r²SCAN with spin–orbit coupling + Boltzmann transport with a constant mean free path run on BaGa2H2 (space group P-3m1), r2SCAN structure (remark: not checked against measurements; its Fermi surface is small, so slight doping could change this greatly) finished: transverse orbital magnetoresistance Δρ/ρ (averaged over three axes, with field times mean free path at 100 T nm) = 3.3 %, transverse orbital magnetoresistance Δρ/ρ (averaged over three axes, with field times mean free path at 1000 T nm) = 170 %, longitudinal orbital magnetoresistance Δρ/ρ (averaged over three axes, with field times mean free path at 100 T nm) = 0.78 %, longitudinal orbital magnetoresistance Δρ/ρ (averaged over three axes, with field times mean free path at 1000 T nm) = 21 %
dielectric-dependent range-separated hybrid r²SCAN run on Mo-site In in free-standing 2H-MoS₂ single layer finished: most stable charge with Fermi level in mid gap = 0.00 e, highest stable charge = 1 e, lowest stable charge = -2 e
ωB97M-V with measured sublimation enthalpies and rev-vdW-DF2's formation energy of the solid run on the reaction ScCp3(g) + 6 Al(CH3)3(g) → Al3Sc(s) + 3 AlCp(g) + 18 CH3(g) (remark: this method missed its lab check) finished: reaction enthalpy at 298 K = 34.97 eV
rev-vdW-DF2 on r²SCAN+rVV10 geometries run on amorphous HfO2, reaction Hf-O + HBr → Hf-Br + H-O of one molecule with one Hf-O bond, at one 2.21 Å bond picked for a low transition state, with the attacked Hf bonded to 7 O, and the leaving O to 3 Hf at angles of 93° and 122° to the bond (remark: the same calculation in r2SCAN+rVV10 missed its lab check on reaction energies; a learned potential made the glass; other bonds change too; the search is unsure in glasses with a metal; the molecule splits at another bond first; the attacked bond doesn't fully break) finished: reaction energy (from the free gas and the empty glass, negative if favourable) = 1.37 eV
r²SCAN+rVV10 run on α-cristobalite SiO₂(101) with 4.9 Q³ silanols/nm², N atom (bonded to 2 C and Al; accepting an H bond from O; one of 2 alike) of intact adsorbed Al(NMe2)3, adsorption density 0.61 nm⁻² (remark: at best metastable, as a reacted form is lower) finished: bond length N-C = 1.47 Å, bond length N-Al = 1.86 Å, hydrogen-bond length from H to its acceptor (accepted from O) = 1.68 Å, height above the adsorbate-free surface's top heavy atom = 1.6 Å
GGA-PBEsol run on Hf₃Al₃C₅ (space group P6₃/mmc, no. 194), r2SCAN-relaxed structure finished: product ρλ of resistivity and mean free path (constant mean free path, along a) = 22.0 ×10⁻¹⁶ Ω m², product ρλ of resistivity and mean free path (constant mean free path, along c) = 1110 ×10⁻¹⁶ Ω m², product ρλ of resistivity and mean free path (constant mean free path, from the conductivity's mean over directions) = 32.7 ×10⁻¹⁶ Ω m²
HSE06 hybrid DFT run on Si (elemental silicon), Zn_Si–Fᵢ center, charge 0, spin 1/2, about Cs symmetry, nucleus: Si with 3 Si at 2.32 to 2.34 Å and 1 Zn at 2.51 Å, with the most spin finished: net spin on the atom (in its Voronoi cell) = 0.331 electrons, net s spin on the atom (in its PAW sphere) = 0.013 electrons, net p spin on the atom (in its PAW sphere) = 0.137 electrons, net d spin on the atom (in its PAW sphere) = 0.002 electrons
harmonic transition-state theory on RPBE//rev-vdW-DF2 run on cyclo[C(CH₃)(NCH₃)N(CH₃)Si]_ad → SiC(CH₃)(NCH₃)₂_ad on the (10-11) surface of Ru (remark: only an estimate, as no saddle converged; further bonds break past the saddle) finished: log10 of the backward rate constant in s⁻¹ (300 °C) = 5.7
GGA-PBEsol run on bcc elemental tantalum, Sc_Ta defect (remark: this method missed its lab check) finished: change in formation energy at a hydrostatic volume change of -1.5% = 58 meV, change in formation energy at a hydrostatic volume change of +1.5% = -62 meV, change in formation energy at -2% biaxial strain in the (110) plane = 57 meV, change in formation energy at +2% biaxial strain in the (110) plane = -93 meV, change in formation energy at -1% strain under uniaxial stress along [100] = 9 meV, change in formation energy at +1% strain under uniaxial stress along [100] = -12 meV
CCSD(T)//ωB97X-D3(BJ) run on gaseous CCl3O, name: trichloromethoxy radical (remark: not checked against measurements) finished: vertical ionization energy = 11.53 eV, adiabatic ionization energy (the cation is in loosely held pieces) = 8.15 eV, vertical electron affinity = 3.80 eV, anion vertical detachment energy = 5.60 eV
RPBE on rescaled rev-vdW-DF2 geometries run on Cl in place of one Ni atom 0.5 Å below the Ni/Si-terminated NiSi(111) surface, axes b < a < c, Cl relaxes off the site (remark: the same calculation in rev-vdW-DF2 missed its lab check on pure metals; metastable, as the impurity lies lower away from the site) finished: substitution energy (Cl taken from gaseous HCl minus ½ H2, Ni returned to ferromagnetic solid Ni) = 0.92 eV
HSE06 hybrid DFT run on Si dangling bond (backed by one Ge, one O and one Si) with Sb in place of the Si near the interface of HfO2/SiO2 on Si0.75Ge0.25(001) strained to Si, 0.6 Å into the Si₀.₇₅Ge₀.₂₅ from interface 1, its upper (001) face against SiO₂ (remark: one site in one model; one charge is only metastable; this method missed its lab check) finished: transition level above valence band of Si0.75Ge0.25 (0/-1) = 1.33 eV, transition level above valence band of Si0.75Ge0.25 (0/-2) = 1.24 eV, transition level above valence band of Si0.75Ge0.25 (-1/-2) = 1.15 eV
optB86b-vdW on r²SCAN geometries run on TiSi₂ (titanium disilicide) (space group Fddd, no. 70), Mg_Ti defect (remark: not checked against measurements) finished: solution energy (against bulk Mg and bulk Ti) = 2.91 eV
r2SCAN meta-GGA run on InP (space group F-43m), 30° Shockley partial, Burgers vector 1/6⟨112⟩, line along ⟨110⟩, glide plane (111), core structure: glide set, unreconstructed, dipole array with cores 20 Å apart (remark: not checked against measurements; the cell has little or no gap, so it may not be converged) finished: core energy (core radius b, mean of the In and P cores) = 0.214 eV/Å, line energy (core, elastic and stacking fault parts, mean of the In and P cores) = 0.412 eV/Å
ωB97M-V on a saddle from the learned potential OrbMol-v2 run on gas-phase oxidative addition RhCp + H2 → RhH2Cp (remark: not checked against measurements; DFT didn't confirm this saddle) finished: transition-state electronic energy relative to the separated reactants (triplet path, step 1 of 2) = -3.0 kJ/mol, transition-state electronic energy relative to the separated reactants (triplet path, step 2 of 2) = -41.9 kJ/mol
r²SCAN+rVV10 run on monoclinic ZrO₂, space group P21/c, doped with terbium (6.25% of cation sites) and containing 1.56% compensating oxygen vacancies, relaxed lattice parameters and positions (zero stress), one Zr₃₀Tb₂O₆₃ SQS, no configurational averaging (remark: not checked against measurements) finished: mean optical permittivity = 4.80
ωB97M-V/SMD//B3LYP-D4 with no outer waters run on aqueous conversion of [Cd(OH)(H2O)5]⁺ (octahedral, singlet) to [Cd(OH)(H2O)3]⁺ (tetrahedral, singlet), mass-balanced with liquid-phase water (remark: not checked against measurements) finished: standard Gibbs energy change at 25 °C = 9.0 kJ/mol
r²SCAN+rVV10 with PBEsol's Born charges and ε∞ run on RP-phase Sr₅Ti₄O₁₃, stress-free, space group Ccce, the ideal Ruddlesden-Popper cell's axes a ≤ b, single domain at 0 K and fixed strain (remark: this method missed its lab check; a very soft mode makes the permittivity uncertain along one axis; functionals disagree over twofold along one direction; functionals disagree on whether it's polar; the soft mode is very sensitive to the pseudopotentials) finished: lowest principal static permittivity = 48.5, middle principal static permittivity = 530, highest principal static permittivity = 610
r²SCAN+rVV10 run on amorphous Ta₂O₅ with 4.7×10¹⁴ OH/cm², MoF6 adsorbed, supercell area of 1.27 nm² (remark: includes a surface proton's move; one patch of a glass that a learned potential made; the slab has a lower form) finished: shortest distance from the molecule's Mo to the surface's O = 1.83 Å, shortest distance from the molecule's F to the surface's H = 1.45 Å, elongation of the molecule's most stretched Mo-F bond on adsorption = 11 %, net Bader charge of the adsorbed molecule = -0.54 e
r²SCAN+rVV10 run on Ce-doped ZrO₂ in the polar Pca2₁ phase, 12.5% of cation sites, with the dopants aggregated on neighbouring sites, σ = 0, Zr₂₈Ce₄O₆₄ cell, uniform +P → tetragonal → −P switching (remark: this method missed its lab check; real films switch at far lower fields) finished: intrinsic coercive field from the path's steepest slope (forward) = 6.8 MV/cm, intrinsic coercive field from the path's steepest slope (backward) = 6.8 MV/cm
ωB97M-V//ωB97X-D3(BJ) run on gaseous MgS, name: magnesium monosulfide finished: S 3p share of the orbital emptied by vertical ionization = 96 %, share of the orbital emptied by vertical ionization that lies outside the free atoms' occupied shells = 4 %, root-mean-square radius of the orbital emptied by vertical ionization = 1.4 Å
r²SCAN+rVV10 run on dimerized Ge(100)-(2×1) with one terminal Ge-H bond per dimer atom, etch step (*Ge)2(*GeH)GeF + HF(g) → (*Ge)(*GeH)GeF2 + *GeH (HF breaking the Ge-Ge back bond), in-plane cell area of 1.28 nm² (remark: not checked against measurements) finished: adsorption energy before reaction (negative if bound) = -0.56 eV, reaction energy (from the separated reactants to the product) = -0.01 eV
HSE06-D3(BJ)//r²SCAN+rVV10 run on bulk CuCl2 (space group C2/m), etch reaction CuCl2(s) + 2 CH4(g) → Cu(CH3)2(g) + 2 HCl(g) (remark: only r2SCAN+rVV10 has a lab check's verdict) finished: overall reaction energy per atom removed = 5.20 eV
HSE06 hybrid DFT run on CaF2 (space group Fm-3m), Si on F's site, with the pure elements as reservoirs (remark: not checked against measurements) finished: formation energy with Fermi level at valence band top (charge -1) = 19.41 eV, formation energy with Fermi level at valence band top (charge -2) = 27.25 eV, formation energy with Fermi level at valence band top (charge -3) = 35.35 eV
HSE06 on r²SCAN geometries run on amorphous In-Ga-Zn oxide (In:Ga:Zn = 10:1:1), O atom (bonded to 2 In and 1 Ga; 2.83 Å from the defect) at an O vacancy holding two H (charge 0; as two H on metals; the missing O was bonded to 3 In; nearest metals In at 1.7 Å, In at 2.3 Å, In at 2.3 Å, In at 3.1 Å and In at 3.6 Å) (remark: such values missed their lab check; a learned potential made the glass) finished: quadrupole coupling C_Q of ¹⁷O = 6.55 MHz
CCSD(T)//PBE0-D3(BJ) run on gas-phase reaction Pt(EtCp)Me3 → Pt(EtCp)Me2 + Me (remark: not checked against measurements) finished: bond dissociation enthalpy at 298 K = 225.8 kJ/mol
ωB97X-D3(BJ) run on gaseous TiPhCl3⁻, doublet, anion of: trichloro(phenyl)titanium finished: largest Cl-Ti-Cl angle = 116 degrees
transition-state theory on ωB97M-V//PBE0-D3(BJ) run on the gas-phase reaction V(OiPr)4 → VH(OiPr)3 + Me2CO (remark: not checked against measurements; the saddle lies below the separated products) finished: log10 of the high-pressure rate constant in s⁻¹ (200 °C) = -5.9, log10 of the high-pressure rate constant in s⁻¹ (300 °C) = -2.5, log10 of the high-pressure rate constant in s⁻¹ (400 °C) = 0.0
RPBE-D3//r²SCAN+rVV10 run on Mn(MeCp)(CO)3 adsorbed on hydroxylated α-Al2O3(0001), with 15.3 bridging OH per nm², adsorbed without dissociation, 0.73/nm² (remark: not checked against measurements) finished: adsorption energy (negative if bound) = -0.86 eV
DFT-LDA run on polar orthorhombic (Pca21) ZrO2 with Sb on 18.8% of the cation sites and compensating vacancies on 4.69% of the O sites, stress-free, one quasi-random Zr26Sb6O61 cell finished: mean static permittivity (at fixed strain) = 26.7, static permittivity along the long axis a (at fixed strain) = 23.8, static permittivity along b (at fixed strain) = 28.2, static permittivity along the polar axis c (at fixed strain) = 28.3
ωB97M-V/SMD//B3LYP-D4 with 12 explicit outer waters run on F⁻ binding to [CuF(H₂O)₅]⁺ in water (giving [CuF₂(H₂O)₄] + H₂O) (remark: this method missed its lab check; the method's mean absolute error on like measurements is 1.8 log units; a structure keeps a stray imaginary mode) finished: log10 of the binding constant at 25 °C = -1.0, standard Gibbs energy of reaction at 25 °C = 5.5 kJ/mol
r2SCAN meta-GGA run on amorphous InGaZnO₄ cooled from the melt at 3 K/ps, O atom (bonded to 1 Ga and 3 Zn at 1.95 to 2.18 Å), quenched structure 2, no defects (remark: such values missed their lab check; a learned potential made the glass) finished: quadrupole coupling C_Q of ¹⁷O = -2.87 MHz, field-gradient asymmetry η = 0.61